First-principles data

LiScPt2 in Fm-3m
functional: r²SCAN
density: 11.83 g/cm³
energy above the lowest-energy combination of other phases: 36 meV/atom
atomisation energy per atom: 5.26 eV atom⁻¹
density of states at the Fermi level: 0.38 per eV per atom

Li2NiTeO6 in No. 34
functional: HSE
calculated band gap Eg: 2.7 eV

BiMgO3 in No. 146
functional: r²SCAN
bulk modulus B0: 123 GPa

Ba2Ir4Al18H in Amm2, no spin
functional: r²SCAN
calculated band gap Eg: 0.0 eV

ordered SrHf0.5Ti0.5O3 in No. 14, (1 0 0) face
functional: r²SCAN
surface energy γ: 1.3 J/m²

Hf6Ge11 in No. 1
functional: r²SCAN
total magnetic moment per atom: 0.0 μ_B/atom

Y2Re3Ir in R-3m, (01-12) surface
functional: r²SCAN
WF: 3.8 eV

Sr3Nb6F20 in No. 164
functional: r²SCAN
rigidity modulus: 13 GPa
Young's modulus: 34 GPa

Cd2ZnBeTe4 in No. 7
functional: GGA-PBEsol
density: 5.79 g/cm³
energy above the lowest-energy combination of other phases: 13 meV/atom

Na3MoO5 in No. 129
functional: r2SCAN+U
density: 2.98 g/cm³
energy above the lowest-energy combination of other phases: 121 meV/atom

MgAlB4 in No. 191, (0001) face
functional: r2SCAN+rVV10
WF: 4.1 eV

La2YO3 in No. 164, (10-13) face
functional: r2SCAN+rVV10
surface energy γ: 1.3 J/m²